| Crystal | Method | Valence band discontinuity ΔEv (positive if higher in BaGeF6) [eV] | Conduction band discontinuity ΔEc (positive if higher in BaGeF6) [eV] |
|---|---|---|---|
| film of BaGeF6 (10-10) (R-3m) on TaON (100) (P2_1/c) | r²SCAN+rVV10 with HSE06 band edges | -3.71 | 1.76 |